- In-Ga-Zn oxide (amorphous, 2:2:1 metal atomic ratio), Zn atom (bonded to 3 O; 3.44 Å from the defect) at interstitial H (charge -1; as H on metal; nearest metals In at 1.8 Å, In at 2.1 Å, Ga at 3.3 Å, Zn at 3.4 Å and In at 3.6 Å): DFT (r2SCAN) (remark: such values missed their lab check; a learned potential made the glass; usually not the lowest form at this charge) quadrupole coupling C_Q of ⁶⁷Zn 38.3 MHz, field-gradient asymmetry η 0.74
- amorphous Ga-Zn oxide (Ga:Zn = 1:2), Zn atom (bonded to 4 O; 2.87 Å from the defect) at an O vacancy holding one H (charge +1; as H on metal; the missing O was bonded to 2 Ga and 1 Zn; nearest metals Ga at 1.7 Å, Zn at 2.9 Å, Ga at 3.0 Å, Zn at 3.4 Å and Zn at 3.4 Å): LAK on r2SCAN geometries (remark: such values missed their lab check; a learned potential made the glass; the sign means little, as η is near 1) quadrupole coupling C_Q of ⁶⁷Zn 9.8 MHz
- amorphous In-Ga-Zn oxide (In:Ga:Zn = 3:1:2), Zn atom (bonded to 4 O at 1.93 to 2.06 Å), defect-free, quenched sample 3: DFT (r2SCAN) (remark: such values missed their lab check; a learned potential made the glass) quadrupole coupling C_Q of ⁶⁷Zn 28.8 MHz, field-gradient asymmetry η 0.42
- amorphous ternary oxide containing indium and zinc in a mole ratio of 1 to 2, Zn atom (bonded to 4 O at 1.94 to 2.03 Å) (the lower in coupling of 2 such), defect-free, quenched sample 2: HSE06 on r2SCAN geometries (remark: such values missed their lab check; a learned potential made the glass) quadrupole coupling C_Q of ⁶⁷Zn -13.3 MHz
- In-Ga-Zn oxide (amorphous, 2:1:2 metal atomic ratio), Zn atom (bonded to 4 O at 1.91 to 2.03 Å), defect-free, quenched sample 3: DFT (r2SCAN) (remark: such values missed their lab check; a learned potential made the glass) quadrupole coupling C_Q of ⁶⁷Zn 8.4 MHz, field-gradient asymmetry η 0.88
- In-Ga-Zn oxide (amorphous, 1:3:2 metal atomic ratio), Zn atom (bonded to 4 O at 1.90 to 1.98 Å), defect-free, quenched sample 1: DFT (r2SCAN) (remark: such values missed their lab check; a learned potential made the glass) quadrupole coupling C_Q of ⁶⁷Zn -15.5 MHz, field-gradient asymmetry η 0.43
- low-density amorphous InGaZnO4 (4.75 g/cm³), Zn atom (bonded to 4 O; 2.61 Å from the defect) at interstitial H (charge +1; as a hydroxyl; nearest metals Zn at 2.5 Å, In at 2.6 Å, Ga at 2.6 Å, Zn at 2.6 Å and Zn at 2.8 Å): DFT (r2SCAN) (remark: such values missed their lab check; a learned potential made the glass; includes a lasting rearrangement of the glass) quadrupole coupling C_Q of ⁶⁷Zn 23.6 MHz, field-gradient asymmetry η 0.81
- In-Ga-Zn oxide (amorphous, 1:1:4 metal atomic ratio), Zn atom (bonded to 4 O at 1.95 to 2.04 Å), defect-free, quenched sample 3: HSE06 on r2SCAN geometries (remark: such values missed their lab check; a learned potential made the glass) quadrupole coupling C_Q of ⁶⁷Zn -17.8 MHz
- amorphous ternary oxide containing indium and zinc in a mole ratio of 1 to 1, Zn atom (bonded to 4 O; to 5 O without the defect; 2.28 Å from the defect) at an O vacancy holding two H (charge +2; as one H on metal and a hydroxyl; the missing O was bonded to 3 In and 1 Zn; nearest metals Zn at 1.9 Å, In at 2.2 Å, In at 2.2 Å, In at 2.7 Å and Zn at 3.3 Å): LAK on r2SCAN geometries (remark: such values missed their lab check; a learned potential made the glass; the structure isn't a minimum in HSE06) quadrupole coupling C_Q of ⁶⁷Zn -18.3 MHz
- amorphous In-Ga-Zn oxide (In:Ga:Zn = 5:1:3), Zn atom (with a share of the trapped electrons; neighbours O at 2.00, 2.05 and 2.46 Å; nearest metal Zn at 2.51 Å; 1.84 Å from the defect) at an O vacancy (charge 0; the missing O was bonded to 2 In and 2 Zn; nearest metals Zn at 1.7 Å, Zn at 1.8 Å, In at 2.4 Å, In at 2.7 Å and Zn at 2.7 Å): DFT (r2SCAN) (remark: such values missed their lab check; a learned potential made the glass) quadrupole coupling C_Q of ⁶⁷Zn 30.5 MHz, field-gradient asymmetry η 0.61
- In-Ga-Zn oxide (amorphous, 1:2:1 metal atomic ratio), Zn atom (neighbours O at 1.92, 1.96 and 1.99 Å; H at 1.69 Å; nearest metal Ga at 2.91 Å; 1.69 Å from the defect) at an O vacancy holding one H (charge -1; as H on metal; the missing O was bonded to 1 Ga and 3 Zn; nearest metals Zn at 1.7 Å, Zn at 1.8 Å, Zn at 2.3 Å, Ga at 2.8 Å and In at 3.5 Å): LAK on r2SCAN geometries (remark: such values missed their lab check; a learned potential made the glass; metals trap two of the electrons, and in HSE06 such forms are almost never as stable as charge +1) quadrupole coupling C_Q of ⁶⁷Zn 19.0 MHz, field-gradient asymmetry η 0.67
- In-Ga-Zn oxide (amorphous, 2:1:3 metal atomic ratio), Zn atom (bonded to 4 O at 1.93 to 2.05 Å), defect-free, quenched sample 2: DFT (r2SCAN) (remark: such values missed their lab check; a learned potential made the glass) quadrupole coupling C_Q of ⁶⁷Zn 9.4 MHz, field-gradient asymmetry η 0.76
- amorphous ternary oxide containing gallium and zinc in a mole ratio of 1 to 5, Zn atom (bonded to 4 O at 1.96 to 2.02 Å), defect-free, quenched sample 1: DFT (r2SCAN) (remark: such values missed their lab check; a learned potential made the glass) quadrupole coupling C_Q of ⁶⁷Zn 16.6 MHz, field-gradient asymmetry η 0.55
- In-Ga-Zn oxide (amorphous, 4:2:3 metal atomic ratio), Zn atom (bonded to 4 O at 1.96 to 2.08 Å), defect-free, quenched sample 5: LAK on r2SCAN geometries (remark: such values missed their lab check; a learned potential made the glass) quadrupole coupling C_Q of ⁶⁷Zn -19.8 MHz
- amorphous ternary oxide containing gallium and zinc in a mole ratio of 1 to 1, Zn atom (bonded to 4 O; 3.99 Å from the defect) at an O vacancy (charge +2; the missing O was bonded to 1 Ga and 2 Zn; nearest metals Ga at 1.8 Å, Zn at 2.1 Å, Zn at 2.2 Å, Ga at 3.2 Å and Zn at 3.5 Å): LAK on r2SCAN geometries (remark: such values missed their lab check; a learned potential made the glass) quadrupole coupling C_Q of ⁶⁷Zn 21.8 MHz
- amorphous In-Ga-Zn oxide (In:Ga:Zn = 1:1:2), Zn atom (bonded to 4 O; 3.58 Å from the defect) at an O vacancy (charge +2; the missing O was bonded to 1 In, 1 Ga and 2 Zn; nearest metals Zn at 1.7 Å, In at 2.3 Å, Ga at 2.5 Å, Zn at 3.1 Å and Zn at 3.3 Å): DFT (r2SCAN) (remark: such values missed their lab check; a learned potential made the glass; includes a lasting rearrangement of the glass) quadrupole coupling C_Q of ⁶⁷Zn 24.1 MHz, field-gradient asymmetry η 0.19
- amorphous ternary oxide containing indium and zinc in a mole ratio of 1 to 3, Zn atom (bonded to 4 O; to 5 O without the defect; 3.72 Å from the defect) at an O vacancy (charge +2; the missing O was bonded to 2 In and 2 Zn; nearest metals In at 2.2 Å, Zn at 2.5 Å, Zn at 2.5 Å, In at 2.7 Å and In at 3.2 Å): LAK on r2SCAN geometries (remark: such values missed their lab check; a learned potential made the glass) quadrupole coupling C_Q of ⁶⁷Zn -13.2 MHz
- amorphous In-Ga-Zn oxide (In:Ga:Zn = 2:1:1), Zn atom (bonded to 4 O at 1.94 to 2.07 Å), defect-free, quenched sample 5: LAK on r2SCAN geometries (remark: such values missed their lab check; a learned potential made the glass) quadrupole coupling C_Q of ⁶⁷Zn 18.9 MHz
- In-Ga-Zn oxide (amorphous, 10:1:1 metal atomic ratio), Zn atom (bonded to 5 O at 1.99 to 2.18 Å), defect-free, quenched sample 4: LAK on r2SCAN geometries (remark: such values missed their lab check; a learned potential made the glass; the sign means little, as η is near 1) quadrupole coupling C_Q of ⁶⁷Zn -19.4 MHz
- In-Ga-Zn oxide (amorphous, 5:1:6 metal atomic ratio), Zn atom (bonded to 4 O; 3.82 Å from the defect) at an O vacancy (charge 0; the missing O was bonded to 2 In and 2 Zn; nearest metals Zn at 2.1 Å, In at 2.3 Å, Zn at 2.3 Å, In at 2.5 Å and Zn at 2.9 Å): DFT (r2SCAN) (remark: such values missed their lab check; a learned potential made the glass; it may ionize in a larger cell) quadrupole coupling C_Q of ⁶⁷Zn 20.3 MHz, field-gradient asymmetry η 0.73